DFT results

| Formula | Space group | Theory | Remark | Formation energy per atom [eV atom⁻¹] |
|---|---|---|---|---|
| Mo3Ti2S5Se5 | Cm | rVV10 | - | -0.85 |
| Ca2In2Bi3 | C2/m | PET-OMAD-S (machine-learned potential) | doubtful: it relaxed to a cell whose proportions differ from the given one's by over 8% | -0.42 |
| Sb4Se3 | R-3m | rev-vdW-DF2 | - | -0.19 |
| CsI4 | P21/c | PBEsol | - | -0.94 |
| HfRuNiZn | Pmmm | rMS-RPBEl | doubtful: it includes the strain energy of another functional's geometry | -0.46 |
| CoPTe | P21/c | r2SCAN+rVV10 | - | -0.32 |
| Sr3Al2Sn2 | Immm | r2SCAN+SOC | doubtful: it includes the strain energy of another functional's geometry | -0.62 |
| Zr6N6TeS2 | P-31m | PET-OMAD-S (machine-learned potential) | - | -1.72 |
| CaBe2P2 | P-3m1 | MACE-MPA-0 (machine-learned potential) | - | -0.75 |
| MoAl4 | I4/m | r²SCAN | - | -0.25 |
| CaNd2Ni4Ga2 | C2/m | PBEsol | - | -0.45 |
| CoPt3 | I4/mmm | r2SCAN+rVV10 | doubtful: it includes the strain energy of another functional's geometry | -0.09 |